r2SCAN predicts that Ca5Ge2P6 in Pbam has a conduction-band effective mass along c of 0.11 m0, an electron effective mass along b of 0.16 m0 and an electron effective mass along the a axis of 0.73 m0.
r2SCAN gives the Hf-Au compound HfAu in No. 129 an Im ε_inter at ħω = 3 eV of 22 and an Im ε_inter at ħω = 5 eV of 7.8.
r2SCAN+rVV10 predicts that Li2TeI6 in No. 148 has a heat of formation of -0.70 eV atom⁻¹.
r2SCAN+rVV10 predicts that the cesium mercury chloride CsHgCl3 in No. 145 has an elastic shear modulus of 8.2 GPa, a modulus of elasticity of 21.3 GPa, a transverse contraction ratio of 0.30, a crystallographic density Dx of 4.74 g/cm3, an incompressibility K of 17.8 GPa and a universal anisotropy index A^U of 0.75.
r2SCAN+rVV10 gives the rubidium potassium tantalum selenide Rb2KTaSe4 in No. 121 a mean atomic volume of 33.7 A^3/atom.
r2SCAN+U predicts that K2Fe(SO4)2·2H2O in No. 2 has an electron DOS mass mde of 26 m0, an effective density of states in the conduction band at 300 K of 3.3e+21 per cm³, a ΔE to next CB (same spin) of 0.09 eV, a valence band DOS mass of 28 m0, a valence band effective density of states Nv at 300 K of 3.6e+21 per cm³ and a spacing between the uppermost valence band and the next one of like spin of 1.24 eV.
r2SCAN+rVV10 predicts that the tin selenide Sn5Se7 in No. 12 has a C11 of 47.3 GPa, a C12 of 31.5 GPa, a C13 of 20.9 GPa, a C22 of 97.9 GPa, a C23 of 24.6 GPa and a C33 of 45.0 GPa.
r2SCAN predicts that the erbium beryllium chromium sulfide Er3BeCrS7 in No. 173 has a mean combined spin moment of each Cr atom and the polarization it induces of 2.86 μB.
r2SCAN+rVV10 shifted to the HSE06 gap gives the sodium rhenium chloride NaReCl6 in No. 12 a long-wavelength refractive index of 2.59, a high-frequency relative permittivity of 6.71, a RI at 589 nm of 2.04, a Δn (long-wavelength limit) of 0.936, a Δn at 589 nm of 0.722 and a direct absorption edge (α = 1 μm⁻¹) of 1.09 eV.
r2SCAN predicts that the iron aluminum americium sulfide FeAlAm3S7 in No. 173 has a mean atomic volume of 21.8 A^3/atom.
r2SCAN gives Hf2ZrNi3PdAs4 in No. 6 a number of electrons in occupied 4d states per Pd atom of 9.2, a normalized first moment of the occupied Pd 4d projected density of states about EF of -3.83 eV, a number of electrons in occupied 4s states per As atom of 1.5, a normalized first moment of the occupied As 4s projected density of states about EF of -12.33 eV, a number of electrons in occupied 4p states per As atom of 3.8 and a normalized first moment of the occupied As 4p projected density of states about EF of -4.47 eV.
GW (G₀W₀@r2SCAN) predicts that MgZn2Te3 in Cc has a computed band gap Eg of 3.00 eV.
r2SCAN predicts that the Y-Sc-Sn compound YScSn in No. 129 has a Fermi-level DOS including spin-orbit effects of 0.67 per eV per atom.
r2SCAN gives the nickel gallium antimonide Ni5GaSb in No. 123 a number of electrons in occupied 3d states per Ni atom of 8.9, a normalized first moment of the occupied Ni 3d projected density of states about EF of -1.84 eV, a number of electrons in occupied 4s states per Ga atom of 1.3, a normalized first moment of the occupied Ga 4s projected density of states about EF of -7.72 eV, a number of electrons in occupied 4p states per Ga atom of 2.6 and a normalized first moment of the occupied Ga 4p projected density of states about EF of -4.22 eV.
r2SCAN predicts that the Ta-Zn-Ga compound TaZnGa2 in No. 119 has a number of electrons in occupied 4p states per Ga atom of 2.4 and a normalized first moment of the occupied Ga 4p projected density of states about EF of -3.71 eV.
r2SCAN gives Hf3O3N2 in No. 63 an electron effective mass along the a axis of 0.49 m0, an electron effective mass along b of 2.2 m0 and a conduction-band effective mass along c of 18 m0.
r2SCAN+rVV10 gives Ba2RhSb in Amm2 a ρ × λ (worst axis) of 137 ×10⁻¹⁶ Ω m².
r2SCAN predicts that KBrF6 (potassium hexafluorobromate(V)) in No. 166 has a computed band gap Eg of 4.09 eV.
r2SCAN gives the Sr-Pt-In compound SrPt3In3 in No. 59 a ρ × λ (worst axis) of 27.7 ×10⁻¹⁶ Ω m².
r2SCAN predicts that Sb2O(SO4)(TeO3) in No. 2 has a bulk modulus K of 39 GPa.
r2SCAN+rVV10 gives the sodium samarium dysprosium selenide Na3SmDy2Se6 in No. 12 a minimum dysprosium–selenium bond distance d_min of 2.86 Å, a minimum samarium–selenium bond distance d_min of 2.91 Å and a minimum sodium–selenium bond distance d_min of 2.97 Å.
r2SCAN predicts that the Ba-Ag-Au-Sn compound Ba2Ag3AuSn4 in No. 115 has a crystallographic density Dx of 7.89 g/cm3.
r2SCAN + SOC gives Pb2Ir2O7 pyrochlore a SOC-induced valence-band spin splitting of 0.00 meV, a valence-band spin-splitting strength αv of 0.00 eV Å, a CB spin splitting of 0.00 meV and a spin-splitting coefficient αCB of 0.00 eV Å.
r2SCAN predicts that the Cr-Rh-Sn compound Cr5Rh6Sn in No. 71 has an average Bader charge of Cr of 0.84 e, an average Bader charge of Rh of -0.78 e and an average Bader charge of Sn of 0.51 e.
r2SCAN+rVV10 predicts that the sodium indium tin fluoride NaInSn2F8 in No. 10 has a mean atomic volume of 15.2 A^3/atom.
HSE06 gives CaBiO(CO3)F in No. 54 a computed smallest valence-to-conduction band separation at the same k-point of 4.04 eV, a computed band gap with SOC of 3.61 eV and a computed minimum vertical band gap in the presence of SOC of 3.61 eV.
r2SCAN gives the platinum aluminum iridium oxide PtAlIrO6 in No. 163 a Pt 5d PDOS at EF (states/eV/Pt atom) of 0.36, an Al 3p PDOS at EF (states/eV/Al atom) of 0.017, an Ir 5d PDOS at EF (states/eV/Ir atom) of 1.03 and an O 2p PDOS at EF (states/eV/O atom) of 0.25.
GW (G₀W₀@r2SCAN) gives the calcium molybdenum oxide Ca2MoO5 in No. 5 a computed smallest valence-to-conduction band separation at the same k-point of 5.24 eV, a QP weight at the VBM of 0.74, a quasiparticle weight at the conduction band minimum of 0.78, a computed band gap with SOC of 5.19 eV and a computed minimum vertical band gap in the presence of SOC of 5.23 eV.
r2SCAN gives the Ti-Cu-Al compound Ti2CuAl3 in No. 166 an elastic shear modulus of 93.4 GPa, a modulus of elasticity of 225 GPa, a transverse contraction ratio of 0.20, a crystallographic density Dx of 4.40 g/cm3, an incompressibility K of 127 GPa and a universal anisotropy index A^U of 0.04.
r2SCAN gives the tantalum chromium phosphide TaCrP in No. 62 a ρ × λ (worst axis) of 30.0 ×10⁻¹⁶ Ω m² and a charge-current spin polarization Pj of -42 %.
r2SCAN gives LaAgZn2 in Cmcm a plasma frequency of 3.84 eV, an rms band velocity at the Fermi level of 4.45 ×10⁵ m/s, a bulk resistivity × electron mean free path of 15.9 ×10⁻¹⁶ Ω m², a minimum plasma energy ħω_p of 3.38 eV, a ħω_p (max) of 4.08 eV and an electrical resistivity times electron mean free path (ρ·λ) for transport along the best axis of 14.4 ×10⁻¹⁶ Ω m².
r2SCAN+U shifted to the HSE06 gap gives LiMnAs2O7 in P1 a refractive index at 589 nm at 31° to the c axis of 1.83, a refractive index at 589 nm for light polarized at 43° to b of 1.89 and a n(589 nm) at 50° from the a axis of 1.97.